r2SCAN molecular dynamics run on initially clean GaAs(110) with 5.9 Cl atoms added per nm², recoil ejection of GaCl from the surface, kick along the outward normal to the group GaCl as a whole, which has 2 Ga-As and 1 Ga-Cl bonds to the surface and whose Ga lies 1.95 Å below the highest atom, 1.35 nm² cell at 0 K, one trajectory after a recoil of 4.296 eV finished: max. displacement in the slab as the GaCl group gets clear = 0.58 Å
r2SCAN molecular dynamics run on Si0.5Ge0.5(100)-(2×1), with one H on each dimer atom, then modified (H replaced by Cl: 4.9 per nm²), recoil ejection of SiCl from the surface, kick along the outward normal to the group SiCl as a whole, which has 3 Si-Ge bonds to the surface and whose Si lies 2.03 Å below the highest atom, 1.22 nm² cell at 0 K, one trajectory after a recoil of 7.965 eV finished: max. displacement in the slab as the SiCl group gets clear = 1.21 Å